Simulation summary

Q: What does MACE-MPA-0 (machine-learned potential) give for Ca3MgSi6 (space group Pm) (remark: doubtful: it relaxed to a cell whose proportions differ from the given one's by over 8%)?
A: The volume is 24.1 Å³ per atom.

Task: estimate the HSE result for alpha′-Ag3In (space group Pm-3m) (ε_[110] = +1.2%, uniaxial).
Answer: calculated band gap 0.00 eV

Task: estimate the HSE result for KLa2MnO5 (space group Immm) (spiral magnetic structure, 120° turn angle).
Answer: net moment 0.00 μB per atom

Task: estimate the GGA-PBEsol result for Bi2O2Te (space group I4/mmm).
Answer: volume 19.9 Å³ per atom

Q: What does Stillinger-Weber (force field) give for ordered Cd0.375Zn0.625S0.75Te0.25 (space group P3m1) (-1.6% biaxial strain parallel to (0001))?
A: The volume is 23.4 Å³ per atom.

Q: What does DFT-LDA give for NiCo3Si8 (space group Cmmm)?
A: The volume is 12.3 Å³ per atom.

Task: estimate the r²SCAN result for ordered Sn0.5Ge0.125Si0.375 (space group P3m1) (3 GPa).
Answer: change in volume -4.813 %

Task: estimate the r2SCAN+D3(BJ) result for Sn2Pt3S5Se5 (space group P3m1) (8 GPa).
Answer: change in volume -14.08 %

Task: estimate the vdW-DF-cx result for Sr3MoO6 (space group P21/c) (6 GPa).
Answer: calculated band gap 2.31 eV

Task: estimate the r²SCAN result for L12-ordered Au3Cu (+2% biaxial strain in (110), no Poisson relaxation).
Answer: energy relative to the unstrained cell 11.80 meV/atom and mean in-plane stress, positive in tension 5.793 GPa

Q: What does AM05 give for Hf2Ti4PtSb (space group Pm)?
A: The calculated band gap is 0.00 eV.

Q: What does PET-OMAD-S (machine-learned potential) give for GaAlPSb (space group P2/m)?
A: The volume is 24.7 Å³ per atom.

Q: What does r2SCAN+D3(BJ) give for XeC2O4F2 (space group C2/m)?
A: The mean electron mass is 2.12 electron masses.

Task: estimate the r²SCAN result for Mn4Pt2LiCu (space group C222).
Answer: density 10.14 g/cm³, mean distance to the nearest neighbour 2.662 Å, lattice constant a 5.331 Å, lattice constant b 7.838 Å, lattice constant c 5.334 Å and mean distance from the Li site to its 12 nearest neighbours 2.703 Å

Q: What does r²SCAN give for CaLaAlSn (space group Amm2)?
A: The density is 4.449 g/cm³, the mean distance to the nearest neighbour is 3.053 Å, the lattice constant a is 4.384 Å, the lattice constant b is 4.770 Å, the lattice constant c is 11.59 Å and the mean distance from the Al site to its 2 nearest neighbours is 2.800 Å.

Task: estimate the r²SCAN result for Mn4GaSn (space group Cmmm) (remark: doubtful: a missing or small moment may come from starting with too little spin, or none).
Answer: energy of formation 0.44 eV per atom

Task: estimate the GGA-PBEsol result for Mn2CoGe (space group P4/mmm) (-3% biaxial strain in the (001) plane).
Answer: strain normal to the (001) plane 3.106 %

Task: estimate the r2SCAN+rVV10 result for C18H4F4N4S4 (space group P-1) (3 GPa) (remark: doubtful).
Answer: mean electron mass 1.40 electron masses

Task: estimate the r²SCAN result for Ti2Pt6B (space group Fm-3m) (remark: doubtful: two programs disagree under PBEsol).
Answer: net moment 0.32 μB per atom

Task: estimate the GGA-PBEsol result for MoIrNi (space group P21/m).
Answer: bulk modulus 304 GPa

Task: estimate the GFN1-xTB (tight binding) result for ordered Ge0.5Si3.5C (space group Imm2) (fixed SnSi7C2 cell) (remark: doubtful: it relaxed to a cell whose proportions differ from the given one's by over 8%).
Answer: density of states within about 0.2 eV of the Fermi level 0.289 states/eV per atom

Q: What does PBEsol+D3 give for CsBe4As3 (space group P4/mmm)?
A: The hole mass (harmonic mean over directions) is 0.238 m_e.

Q: What does r2SCAN+D3(BJ) give for C18H10S4 (space group P-1) (2 GPa)?
A: The volume is 10.6 Å³ per atom.

Task: estimate the MS1 result for AgAuCl4 (space group C2/m) (ε_[001] = +4.5%, uniaxial).
Answer: calculated band gap 0.91 eV

Q: What does r²SCAN give for TaV2Si6 (space group C222)?
A: The density of states within about 0.2 eV of the Fermi level is 0.443 states/eV per atom.

Task: estimate the GGA-PBEsol result for ordered GeSe0.25Te0.75 (space group Cm).
Answer: transverse speed of sound in a polycrystal 2.313 km/s and elastic Debye temperature 260.2 K

Q: What does r²SCAN give for Ca2CdPSb (space group Cmc21) (uniaxial ε_[100] = +1%, ε⊥ = 0)?
A: The hole mass (harmonic mean over directions) is 0.517 m_e, the energy relative to the unstrained cell is 0.754 meV/atom and the uniaxial stress, positive in tension is 1.028 GPa.

Q: What does GGA-PBEsol give for ZnSiO3 (space group R32) (-1.5% biaxial strain parallel to (0001))?
A: The mean electron mass is 0.33 electron masses.

Q: What does rSCAN give for V2CrMn (space group P4/mmm)?
A: The density of states within about 0.2 eV of the Fermi level is 0.579 states/eV per atom and the mean Fermi velocity is 4.504 10⁵ m/s.

Q: What does GGA-PBEsol give for a two-dimensional crystal of GeBiSbTe4 (+3.6% in-plane biaxial strain)?
A: The energy relative to the unstrained cell is 17.70 meV/atom and the mean in-plane stress, positive in tension is 3.412 N/m.

Task: estimate the GGA-PBEsol result for Mg2ScWO6 (space group R3) (ordered R3 structure with 25% unlike-atom pairs).
Answer: volume 10.9 Å³ per atom

Q: What does OFR2 give for TaMo3Se7Te (space group P3m1)?
A: The density of states within about 0.4 eV of the Fermi level is 0.257 states/eV per atom.